Simulation summary

HSE06 predicts that the neutral C interstitial in Al4 Co1 (space group I4/mmm) (25-site supercell, μ_Co at the Co-rich limit) (remark: doubtful: it includes the strain energy of another functional's geometry) has a formation energy of 1.09 eV.
r²SCAN gives a neutral vacancy on the Au sublattice (next to 6 Ba and 1 Pd) in Ag1 Au2 Ba6 Pd1 (space group R3) (30 atoms per supercell, pure elements as reference) (remark: doubtful: it includes the strain energy of another functional's geometry) a formation energy of 1.52 eV.
r²SCAN gives a neutral Sr vacancy in SrNiGe2 (space group R-3m) (32-atom cell, from the pure elements) a formation energy of 2.94 eV.
PBEsol predicts that a neutral vacancy on the Ge sublattice (site 5 of 5) in Ge5 Si7 Sn4 (space group P3m1) (48 atoms per supercell, pure elements as reference) (remark: doubtful: it includes the strain energy of another functional's geometry) has a formation energy of 0.34 eV.
PET-OMat-S (machine-learned potential) predicts that a neutral He interstitial in Cd2Sn2AsSb3 (space group C2) (32-atom cell, from the pure elements) has a formation energy of 0.39 eV.
PBEsol gives a neutral vacancy on the Hf sublattice (6-fold site) in Hf5 Sc1 Si4 (space group P4/m) (40 atoms per supercell, pure elements as reference) a formation energy of 3.80 eV.
r²SCAN+D3(BJ) predicts that a neutral Sn interstitial in S1 Sn3 Zr5 (space group P63/mcm) (36 atoms per supercell, pure elements as reference) (remark: doubtful: it includes the strain energy of another functional's geometry) has a formation energy of 5.28 eV.
OFR2 gives a neutral vacancy on the Ag sublattice (site 2 of 5) in Ag5 Cu1 Sn2 (space group Fmm2) (32 atoms per supercell, pure elements as reference) (remark: doubtful: it includes the strain energy of another functional's geometry) a formation energy of 0.50 eV.
r²SCAN predicts that a neutral Ta-on-Fe antisite defect in Ba3 Fe3 O14 Si2 Ta1 (space group P321) (46 atoms per supercell, pure elements as reference) (remark: not the ground state; doubtful) has a formation energy of -3.76 eV.
HSE06 predicts that a neutral vacancy on the Pb sublattice (site 2 of 2) in O6 Pb2 Sn1 Ti1 (space group R3) (30 atoms per supercell, pure elements as reference) (remark: doubtful: it relaxed to a cell whose proportions differ from the given one's by over 8%) has a formation energy of 4.60 eV.
PBEsol predicts that a neutral Ba vacancy in BaRhCu2 (space group R3m) (32-atom cell, from the pure elements) has a formation energy of 3.13 eV.
PBEsol+D3 gives a neutral Ga-on-P antisite defect in Al1 As3 Ga3 P1 (space group P3m1) (32 atoms per supercell, pure elements as reference) (remark: doubtful: it includes the strain energy of another functional's geometry) a formation energy of 1.96 eV.